DFT results

[r²SCAN] Zr6Si2BC (#12): mean density of states in a window of roughly ±0.2 eV centred on EF = 0.603 states/eV per atom
[GGA-PBEsol] AgAl7 (#225): mean density of states in a window of roughly ±0.2 eV centred on EF = 0.305 states/eV per atom
[GGA-PBEsol] Ba2IrRhBi2F2 (#115): mean density of states in a window of roughly ±0.2 eV centred on EF = 0.573 states/eV per atom
[HISS+SOC] Y2OsPt3Si4 (P-4m2): mean density of states in a window of roughly ±0.2 eV centred on EF = 0.226 states/eV per atom
[DFT-LDA] Ti5Co4Ag (#123), +1.5% uniaxial strain along [110]: mean density of states in a window of roughly ±0.2 eV centred on EF = 1.383 states/eV per atom, spin polarisation of the electronic states near the Fermi level = 1.15 %, maximum atom-resolved spin moment = 0.206 μB
[GGA-PBEsol] Mo3Co2Cu3 (#155), on the lattice of Mo3Ir2Cu3: mean density of states in a window of roughly ±0.2 eV centred on EF = 0.977 states/eV per atom, spin polarisation of the electronic states near the Fermi level = -2.89 %, maximum atom-resolved spin moment = 0.361 μB
[OFR2] CaAg2Si2 (#139), +2.4% biaxial strain in the (100) plane: mean density of states in a window of roughly ±0.2 eV centred on EF = 0.300 states/eV per atom
[GGA-PBEsol] Sc2MnNi3 (#65): mean density of states in a window of roughly ±0.2 eV centred on EF = 0.709 states/eV per atom, spin polarisation of the electronic states near the Fermi level = -23.61 %, maximum atom-resolved spin moment = 3.385 μB
[r2SCAN+rVV10] Mn4AlC2As (P-6m2), spins ferromagnetic: mean density of states in a window of roughly ±0.2 eV centred on EF = 0.398 states/eV per atom, spin polarisation of the electronic states near the Fermi level = -24.64 %, maximum atom-resolved spin moment = 2.347 μB
[r²SCAN] L12 NbCo3 (Pm-3m): mean density of states in a window of roughly ±0.2 eV centred on EF = 0.769 states/eV per atom, ⟨vF⟩ = 2.947 10⁵ m/s
[AM05] MoRu8 (#139): mean density of states in a window of roughly ±0.2 eV centred on EF = 1.105 states/eV per atom
[WC] RhNiCu3Al5 (P4mm), +2% biaxial strain in the (100) plane: mean density of states in a window of roughly ±0.2 eV centred on EF = 0.307 states/eV per atom